trigonal LaCuCdAs<sub>2</sub> (P3m1, no. 156) / r2SCAN / a-axis lattice constant 4.291 Å / length of lattice vector c 7.299 Å
orthorhombic Sc<sub>2</sub>Co<sub>3</sub>RhSn<sub>2</sub> (Fmmm, no. 69) / PBEsol / DOS near E<sub>F</sub> (about ±0.4 eV) 0.595 states/eV per atom / spin polarization around the Fermi energy 11.01 % / G<sub>H</sub> 59.26 GPa / polycrystalline Young's modulus (Hill) 157.4 GPa / maximum zone-centre phonon frequency ω<sub>max</sub> of the modelled cell 279.2 cm⁻¹ / highest spin moment of any atom 0.602 μ_B